[PBEsol] L12 AuCu3 [Pm-3m], (111) surface, 8.6 Å film: work function = 4.97 eV
[LDA] CuSe2 [Pa-3], (001) surface, 9.0 Å film: work function = 5.27 eV
[LDA] EuGe2-type strontium digermanide, (112̄0) slab, 4.1 Å film: work function = 3.80 eV
[r²SCAN] palladium nickel silicide (PdNiSi₂) [P2₁/m], (001) slab, 17.5 Å film: work function = 4.67 eV
[r²SCAN] V2CN [P4/mmm], (110) surface, 6.2 Å film: work function = 3.96 eV
[PBE] ordered Hf₀.₇₅Zr₀.₂₅ [P6̄m2], (112̄0) slab, 6.4 Å film: work function = 3.17 eV
[PBE] intermetallic YGa₂, (112̄0) thin film, about 8 Å thick, with B for the outermost Ga: work function = 2.97 eV
[r²SCAN] TiTaGe₂Si₂ [C2], (100) slab, 8.5 Å film: work function = 4.26 eV
[rev-vdW-DF2] niobium bismuth chloride (NbBiCl) [P3m1], atomically thin sheet, 1 layer (remark: doubtful): work function = 4.15 eV
[r²SCAN] Pd2Si [P-62m], (10-10) surface, 11.1 Å film: work function = 4.76 eV; vs measured: Pd2Si (P-62m): work function = 5.1 eV (approximate mid-value of reported values)
[r²SCAN] intermetallic LiPd₂Cu [Fm3̄m], (110) slab, 10.6 Å film: work function = 4.55 eV
[r²SCAN+rVV10] zirconium tin selenide (ZrSnSe₄) [C2/m], atomically thin sheet, 2 layers: work function = 6.14 eV
[PBE+D3(BJ)] YCI [C2/m], sheet, 1 layer: work function = 4.36 eV
[PBEsol] cadmium copper germanide (CdCuGe) [Ima2], (010) slab, 6.3 Å film: work function = 4.34 eV
[LDA] intermetallic RuNi, (100) thin film, about 8 Å thick ({111} on the underlying cubic axes), with Rh for the outermost Ni: work function = 5.63 eV
[PBE] L12 PtFe3 [Pm-3m], (111) surface, 6.5 Å film: work function = 4.82 eV